Simulation summary

We ran a learned potential (on structures that it relaxed and DFT didn't) on Mg1 Se1 in Cmc21 (ion: Mg, by: vacancy, directions: 1) and found that its migration barrier for Mg by vacancies along the easiest path, by a learned potential is 0.38 eV.